Calculated properties

strontium zinc fluoride (SrZnF₅) (#15)
functional: optB88-vdW
N(E) within ~0.4 eV of E_F: 1.063 states/eV per atom